DFT results

At the DFT (LDA) level, IrAl2 in P4/mmm (+1.5% uniaxial strain along [110], other dimensions held) shows a near-Fermi-level density of states (DOS, window half-width ≈ 0.2 eV) of 0.319 states/eV per atom and an average vF of 8.504 10⁵ m/s. At the DFT-r2SCAN level, Si₅C₃Ge₂ in I4̄m2 (under biaxial strain of -3% in the (001) plane) shows a near-Fermi-level density of states (DOS, window half-width ≈ 0.2 eV) of 0.219 states/eV per atom and a mean biaxial stress (tension positive) of -5.700 GPa.